{"compound": "BiSbTe3", "space_group": "P2/m", "system": "sheet, 2 layers", "method": "vdW-DF-cx", "CBM depth below vacuum [eV]": 4.48}
{"compound": "AlInN2(110) surface", "space_group": "I-42d", "system": "5.0 Å thin film", "method": "rev-vdW-DF2", "CBM depth below vacuum [eV]": 4.51}
{"compound": "GaInO3(0001) surface", "space_group": "R-3", "system": "18.8 Å thin film", "method": "DFT-LDA", "CBM depth below vacuum [eV]": 5.06}
{"compound": "PdCs2C2(11-20) surface", "space_group": "P-3m1", "system": "11.5 Å thin film", "method": "DFT (PBEsol)", "CBM depth below vacuum [eV]": 1.10}